orthorhombic Mo1 N1 Nb1 (Pmn2_1, #31)
functional: r²SCAN
electron-phonon mass enhancement parameter λ: 1.035
electronic mean free path ℓ at room temperature: 2.133 nm

orthorhombic ordered Sc2Se2.5S0.5 (Fdd2, #43)
functional: PBEsol
mean Se–neighbor distance (4 nearest neighbors): 2.678 Å